DFT results

Formula & Space group & System & Theory & Remark & Result \\
\hline
hafnium diboride & No. 191 & solute Os atoms, rich limits set by the pure elements or spontaneous vacancies, ignoring other compounds & PBEsol on r2SCAN geometries & the same calculation in r2SCAN missed its lab check; may not be converged with the cell's size; this route is in doubt & equilibrium activation energy Q for diffusion via Hf vacancies in the Hf-rich limit, measured from its lowest-energy site 10.07 eV; equilibrium activation energy for diffusion by the Hf vacancy mechanism, relative to its most stable site (B-rich limit) 6.83 eV \\
HfC & Fm-3m & dissolved Pt, rich limits set by the pure elements or spontaneous vacancies, ignoring other compounds & optB86b-vdW on r2SCAN geometries & the same calculation in r2SCAN missed its lab check; this route is in doubt & equilibrium activation energy Q for diffusion via Hf vacancies in the Hf-rich limit, measured from its lowest-energy site 13.80 eV; equilibrium activation energy for diffusion by the Hf vacancy mechanism, relative to its most stable site (C-rich limit) 10.53 eV \\